DFT results

Formula; Space group; System; Method; Remark; Result
Au3KSn3; Pmmn; r2SCAN structure, axes a < b < c; DFT (r2SCAN); -; "ballistic conductance per area (across the (001) plane) 0.394 ×10¹⁵ S/m²; ballistic conductance per area (across the (100) plane) 0.401 ×10¹⁵ S/m²; ballistic conductance per area (across the (010) plane) 0.312 ×10¹⁵ S/m²; ballistic conductance per area (across the (110) plane) 0.382 ×10¹⁵ S/m²; ballistic conductance per area (across the (101) plane) 0.394 ×10¹⁵ S/m²; ballistic conductance per area (across the (011) plane) 0.338 ×10¹⁵ S/m²"
CaGaSn; P63/mmc; r2SCAN structure; DFT (PBEsol); -; "ballistic conductance per area (across the (0001) plane) 0.104 ×10¹⁵ S/m²; ballistic conductance per area (across the (10-10) plane) 0.102 ×10¹⁵ S/m²; ballistic conductance per area (across the (11-20) plane) 0.0995 ×10¹⁵ S/m²; ballistic conductance per area (across the (10-11) plane) 0.103 ×10¹⁵ S/m²"
Ba2Bi3; Immm; r2SCAN structure, axes a < b < c; DFT (r2SCAN); without dispersion, so weakly bound layers or chains may lie too far apart; ballistic conductance per area (across the (111) plane) 0.288 ×10¹⁵ S/m²
α-AsRh2; -; r2SCAN structure; DFT (r2SCAN); -; "ballistic conductance per area (across the (001) plane) 0.749 ×10¹⁵ S/m²; ballistic conductance per area (across the (110) plane) 0.712 ×10¹⁵ S/m²; ballistic conductance per area (across the (111) plane) 0.725 ×10¹⁵ S/m²"
As2NaSn2; R-3m; r2SCAN structure; hybrid DFT (HSE06); without dispersion, so weakly bound layers or chains may lie too far apart; "ballistic conductance per area (across the (0001) plane) 0.153 ×10¹⁵ S/m²; ballistic conductance per area (across the (10-10) plane) 0.233 ×10¹⁵ S/m²; ballistic conductance per area (across the (11-20) plane) 0.237 ×10¹⁵ S/m²; ballistic conductance per area (across the (10-11) plane) 0.230 ×10¹⁵ S/m²"
ScNi2In; Fm-3m; r2SCAN structure; DFT (PBEsol); -; "ballistic conductance per area (across the (001) plane) 0.740 ×10¹⁵ S/m²; ballistic conductance per area (across the (110) plane) 0.821 ×10¹⁵ S/m²; ballistic conductance per area (across the (111) plane) 0.880 ×10¹⁵ S/m²"
fcc lanthanum; Fm-3m; r2SCAN structure; DFT (r2SCAN); "the structure isn't fully relaxed; the lattice has imaginary phonons at 295 K in one or more functionals"; "ballistic conductance per area (across the (001) plane) 0.925 ×10¹⁵ S/m²; ballistic conductance per area (across the (110) plane) 0.910 ×10¹⁵ S/m²; ballistic conductance per area (across the (111) plane) 0.928 ×10¹⁵ S/m²"
Lu2Ni2In; P4/mbm; r2SCAN structure; r2SCAN with spin–orbit coupling; -; "ballistic conductance per area (across the (001) plane) 0.490 ×10¹⁵ S/m²; ballistic conductance per area (across the (100) plane) 0.373 ×10¹⁵ S/m²; ballistic conductance per area (across the (110) plane) 0.395 ×10¹⁵ S/m²; ballistic conductance per area (across the (101) plane) 0.503 ×10¹⁵ S/m²; ballistic conductance per area (across the (111) plane) 0.509 ×10¹⁵ S/m²"
LaPd; Cmcm; r2SCAN structure, axes a < c < b; DFT (r2SCAN); -; "ballistic conductance per area (across the (001) plane) 0.724 ×10¹⁵ S/m²; ballistic conductance per area (across the (100) plane) 0.551 ×10¹⁵ S/m²; ballistic conductance per area (across the (010) plane) 0.504 ×10¹⁵ S/m²; ballistic conductance per area (across the (110) plane) 0.563 ×10¹⁵ S/m²; ballistic conductance per area (across the (101) plane) 0.674 ×10¹⁵ S/m²; ballistic conductance per area (across the (011) plane) 0.690 ×10¹⁵ S/m²"
Bi3Se4; R-3m; r2SCAN structure; DFT (r2SCAN); without dispersion, so weakly bound layers or chains may lie too far apart; "ballistic conductance per area (across the (0001) plane) 0.104 ×10¹⁵ S/m²; ballistic conductance per area (across the (10-10) plane) 0.262 ×10¹⁵ S/m²; ballistic conductance per area (across the (11-20) plane) 0.273 ×10¹⁵ S/m²; ballistic conductance per area (across the (10-11) plane) 0.260 ×10¹⁵ S/m²"
K3Au5In; Imma; r2SCAN structure, axes a < c < b; hybrid DFT (HSE06); -; ballistic conductance per area (across the (111) plane) 0.215 ×10¹⁵ S/m²
CoGa5Lu; P4/mmm; r2SCAN structure; LAK; -; "ballistic conductance per area (across the (001) plane) 0.301 ×10¹⁵ S/m²; ballistic conductance per area (across the (100) plane) 0.474 ×10¹⁵ S/m²; ballistic conductance per area (across the (110) plane) 0.508 ×10¹⁵ S/m²; ballistic conductance per area (across the (101) plane) 0.445 ×10¹⁵ S/m²; ballistic conductance per area (across the (111) plane) 0.480 ×10¹⁵ S/m²"